Q: What does PBEsol give for the band of the antisymmetric N-C stretch of CH3 bonded to N (mixed with the rock of CH3 bonded to N; one mode per cell) at the reacting site after the step SiMe3(NMe2) → SiMe3* + NMe2* on bare α-quartz SiO2(0001), closed by siloxane bridges (1.4 nm² cell) (remark: such values missed their lab check in r2SCAN+rVV10; the product may have lower forms)?
A: The wave number (harmonic) is 1186 cm⁻¹.

Q: What does r²SCAN give for a Zn atom (bonded to 5 O; 3.31 Å from the defect) at an O vacancy holding one H (charge -1; as H on metal; the missing O was bonded to 2 In and 1 Ga; nearest metals In at 1.9 Å, Ga at 1.9 Å, In at 2.4 Å, Zn at 2.6 Å and Zn at 3.3 Å) in amorphous In-Ga-Zn oxide (In:Ga:Zn = 2:1:3) (remark: not checked against measurements; a learned potential made the glass; it may ionize in a larger cell; metals trap two of the electrons, and in HSE06 such forms are almost never as stable as charge +1; without the cell's charged background, about 0.2 eV higher per unit of positive charge; with the core hole its sign may differ)?
A: The initial-state chemical shift of the Zn 1s binding energy from its mean in the defect-free film is -0.24 eV and the initial-state contribution to the Zn 1s binding energy shift, referenced to the same atom with no defect present is -0.05 eV.

Task: estimate the RPBE on r2SCAN geometries result for one impact of a neutral 35 eV Ar atom on GaN(0001), with three Cl for every four top Ga atoms (incident along the normal, on a line that passes 1.42 Å from Cl 1.8 Å above the top and 0.16 Å from Ga 0.1 Å below the top, slab at 0 K, at the moment of the greatest force on the projectile) (remark: not checked against measurements; one trajectory, not a mean).
Answer: system potential energy measured from that of the unperturbed target and the free projectile 15.55 eV

Q: What does r2SCAN molecular dynamics give for the recoil ejection of Mo from the surface of (100) surface of molybdenum, initially bare, with 2.5 sulfur atoms added per square nanometer (kick along the outward normal to the Mo atom, which has 9 Mo-Mo and 1 Mo-S bonds to the surface and lies 0.98 Å below the highest atom, 0.79 nm² cell at 0 K) (remark: not checked against measurements)?
A: The outward kinetic energy of the emitted molybdenum atom far from the surface, estimated for a recoil of 7.046 eV is 0.24 eV and the outward kinetic energy of the emitted molybdenum atom far from the surface, estimated for a recoil of 9.502 eV is 2.76 eV.

Q: What does r²SCAN give for MgZnO2 (Pmc21) with In on 12.5% of the Zn sites (2.6×10²¹ cm⁻³) (ordered alloy, periodic array of neutral dopants, at the undoped r2SCAN lattice, no spin-orbit coupling) (remark: not checked against measurements; the Fermi level is uncertain)?
A: The EF − EC is 1.408 eV.

Q: What does LDA on PBEsol geometries give for amorphous-phase Ti36Al24O40 (melt-quenched) (remark: its elements have begun to separate, so it may depend on the cell's size; not fully relaxed; a learned potential made the glass)?
A: The g(EF) is 0.51 states/(eV atom).

Task: estimate the HSE06 ΔSCF on r2SCAN+rVV10 geometries result for a Cl atom (bonded to Ti, and to Hf of the surface) of intact adsorbed TiCl4 on non-crystalline HfO2 carrying 6.7 fluorine atoms per nm² of surface (coverage 0.84 per nm²) (remark: not checked against measurements; one small patch, and a learned potential made the glass; the surface is metastable, as it has a lower form; a bond of the surface opens).
Answer: Cl 2p3/2 binding energy minus that of Cl bonded to Ti in gaseous TiCl4 -1.72 eV

Q: What does r2SCAN with HSE06 band edges give for B-site Co (Co_B) in zinc blende boron phosphide (remark: unreliable, as a larger cell changes the relaxation energy greatly; this method missed its lab check on levels)?
A: The relaxation energy for electron capture in charge state +1 is 0.31 eV.

Q: What does r²SCAN give for tetragonal HfO2:Sc,Mo (P42/nmc, 12.5% Sc and 6.25% Mo relative to all cations) (stress-free, one quasi-random Hf26Sc4Mo2O64 cell) (remark: not checked against measurements; the tetragonal cell is distorted, and is tetragonal only on average)?
A: The average high-frequency dielectric constant ε∞ is 4.87.

Task: estimate the HSE06 result for Ba on Zr's site in ZrSiO4 (I41/amd).
Answer: zero-phonon line for electron capture in charge state -1 5.27 eV, relaxation energy for electron capture in charge state -1 0.74 eV, average phonon energy ⟨ħω⟩ for electron trapping at a defect of charge -1 84 meV, lower bound on the electron–phonon coupling strength (Huang–Rhys S) for electron capture at defect charge -1 8.8, classical NMP barrier (e⁻ capture, initial charge state -1) 6.98 eV and PL peak position for radiative electron capture by the -1 charge state 4.54 eV

Q: What does r2SCAN ΔSCF on HSE06 geometries give for a Ge atom (bonded to 3 Si at 2.41 to 2.43 Å; 2.1 Å from the defect's centre; 1.9 Å into the Si0.5Ge0.5 from the interface) at a Si vacancy (charge -2; 0.7 Å into the Si0.5Ge0.5 from the interface) in a stack of commensurately grown Si0.5Ge0.5 on the (001) surface of silicon (remark: atoms' shifts narrowly missed their lab check; one small model of the interface)?
A: The defect-induced shift in the Ge 2p binding energy of the same atom is -1.28 eV.

Q: What does PBEsol ΔSCF on r2SCAN geometries give for an O–vacancy defect pair (O_As–V_Al) in aluminum arsenide (AlAs) (charge -2, atom: O with 3 Al at 1.91 Å, part of the defect) (remark: such values missed their lab check; one k-point can split like atoms by about 0.3 eV)?
A: The O 1s core-level binding energy shift relative to substitutional O on the As site in charge state +1 is -0.77 eV.

Task: estimate the HSE06 at r2SCAN's lattice result for a N–O defect pair (N_P–O_P) in gallium phosphide (GaP) (charge 0, Cs symmetry, local vibrational mode: the highest of 5).
Answer: ω_harm (64-site cell, 1 k-point) 514 cm⁻¹

Task: estimate the HSE06 on r2SCAN geometries result for a Ga atom (bonded to 4 O at 1.83 to 1.90 Å) in a-In–Ga–Zn–O with cation ratio In:Ga:Zn = 1:3:2 (defect-free, quenched sample 6) (remark: such values missed their lab check; a learned potential made the glass).
Answer: quadrupole interaction constant C_Q of the ⁷¹Ga nucleus 13.5 MHz

Task: estimate the r2SCAN on r2SCAN+rVV10 geometries result for a surface Si atom (bonded to 3 Si, and to C of the adsorbate; 0.4 Å below the adsorbate-free surface's top heavy atom; one of 2 alike) beside the adsorbed product of the step MgCp2 → Mg(C5H5)* + C5H5* on bare Si(100) in the p(2×2) buckled-dimer reconstruction (coverage 0.85 per nm²) (remark: the product may have lower forms).
Answer: ground-state Bader charge of Si 0.23 e and Bader charge of Si with the core hole (hole charge included) -0.81 e

Task: estimate the result of a mean-field microkinetic model on RPBE//rev-vdW-DF2 (worse than guessing on published processes) for thermal ALD of CuAl on Al/Cu-terminated η2-CuAl(001) (axes b < c < a) from [Cu(Me-amd)]2, then Al(CH3)3, then H2 (doses: 10 Pa for 2 s then 100 Pa for 10 s then 100 Pa for 10 s, with 5 s purges, Me-amd: N,N'-dimethylacetamidinate) (remark: this model missed its lab check; growth from the precursor alone may be false; the precursor already loosens a ligand as it lands; the model has no sink for the precursor's carbon, so any that stays limits growth; saturation is unsure, as dense layers rebuild the surface; self-limited growth, off the film's composition).
Answer: net Al gain per ALD cycle at a substrate temperature of 100 °C 0.00 atoms/nm² and net Cu gain per ALD cycle at a substrate temperature of 100 °C 0.24 atoms/nm²

Q: What does r2SCAN on r2SCAN+rVV10 geometries give for the reaction Si-C + CH3OH → Si-OCH3 + H-C of one molecule with one Si-C bond in hydrogen-free a-SiOC containing 9 at.% carbon (Si42C10O64 cell) (at one 1.95 Å bond picked as typical, with the attacked Si bonded to 2 O and 2 C, and the leaving C to 4 Si at angles of 96°, 103° and 127° to the bond) (remark: the same calculation in r2SCAN+rVV10 missed its lab check on reaction energies; the glass is a bond-switching model)?
A: The overall reaction energy from the free gas molecule and guest-free glass to the product (negative if downhill) is 1.15 eV.

Q: What does LAK on r2SCAN geometries give for an In atom (with a share of the trapped electrons; neighbours O at 2.14, 2.22, 2.23 and 2.31 Å; nearest metal Ga at 2.74 Å; 2.18 Å from the defect) at an O vacancy (charge 0; the missing O was bonded to 1 In and 2 Ga; nearest metals Ga at 1.6 Å, Ga at 2.1 Å, In at 2.2 Å, Ga at 3.0 Å and Ga at 3.3 Å) in a-InGaO (In:Ga = 1:5) (remark: such values missed their lab check, which had only other elements; a learned potential made the glass)?
A: The C_Q (e²qQ/h) of ¹¹⁵In is -312 MHz and the quadrupolar asymmetry parameter ηQ is 0.26.

Q: What does RPBE + harmonic transition-state theory on rescaled r2SCAN geometries and vibrations give for an additional O atom in a-W2N (mean over cells, no tunneling) (remark: not checked against measurements; a site's energy may be too low, if the glass itself settled; a cell of the glass isn't fully settled; the settled glass's own saddles weren't calculated, which makes the barrier unsure; a most stable site has a host atom moved to another place, and a lower one may have been missed; the glass itself settled at a site, which makes this unsure; one hop may have a higher saddle; for H in metallic glasses such barriers are mostly above the measured ones; a learned potential made the glass; may be off by several orders of magnitude)?
A: The log₁₀[D(25 °C)/(m²/s)] is -53.9, the log₁₀[D(100 °C)/(m²/s)] is -44.5 and the log₁₀[D(400 °C)/(m²/s)] is -27.6.

Task: estimate the ωB97M-V/SMD//B3LYP-D4 result for GeH(OH)2–SiH3 + H3O⁺(aq) (Ge–Si acid hydrolysis, SiGe cluster model) (3 further explicit waters, etchant at 1 mol/L, an alternative to the lowest path found, direct path with no adduct) (remark: this method missed its lab check; probably too high, as the hydronium must stay beside the bond; ωB97M-V's barriers for Ge and SiGe are far above those from measured etch rates).
Answer: Gibbs energy of activation at 25 °C taken as the largest increase from the reactants or any preceding minimum 215.8 kJ/mol

Task: estimate the r2SCAN+rVV10 result for MeOH adsorbed on Ge(110), with one H on each top Ge atom (coverage 0.74 per nm², intact).
Answer: Bader charge on the adsorbate (net, positive for electron loss) -0.01 e and adsorption-induced vacuum level shift -0.08 eV

Task: estimate the PBEsol result for Zr on W's site at the 1/2⟨111⟩ 71° mixed dislocation in W (Im-3m) (Burgers vector 1/2⟨111⟩, line along ⟨111⟩, glide plane (110), one defect per 8.2 Å of line).
Answer: shortest bond length of Zr at the dislocation core 2.76 angstrom, Löwdin charge on Zr at the dislocation core 0.00 e, core-centre distance of the minimum-energy site 2.4 angstrom and excess Voronoi volume of the lowest-energy site, evaluated in the undecorated dislocation core 13.0 %

Q: What does HSE06 on r2SCAN geometries give for Sc substituting for Al at a mixed (a+c) threading dislocation in aluminum nitride (AlN) (P63mc) (Burgers vector 1/3⟨11-23⟩, line along [0001], glide plane (1-100), lowest core structure found, one defect per 10.0 Å of line) (remark: not checked against measurements)?
A: The most stable charge state at the dislocation core with the Fermi level at mid-gap is 0.00 e, the thermodynamically stable defect charge state in bulk, midgap Fermi level is 0.00 e, the +2/0 charge-state transition energy at the dislocation core, referenced to the bulk valence band edge is 1.51 eV, the 0/-1 charge-state transition energy at the dislocation core, referenced to the bulk valence band edge is 3.81 eV and the -1/-2 charge-state transition energy at the dislocation core, referenced to the bulk valence band edge is 3.85 eV.

Task: estimate the PBEsol result for Si/Sn co-substituted Pca2₁ HfO2 (Si on 6.25% of cation sites, Sn on 6.25% of cation sites) (stress-free, one quasi-random Hf28Si2Sn2O64 cell, single domain, axis 1 the long one and 3 along the polarization as counted from fluorite) (remark: not checked against measurements; the polar phase is strongly distorted).
Answer: elastic stiffness coefficient c44 (Voigt notation) 72 GPa, elastic stiffness coefficient c55 (Voigt notation) 24 GPa and elastic stiffness coefficient c66 (Voigt notation) 77 GPa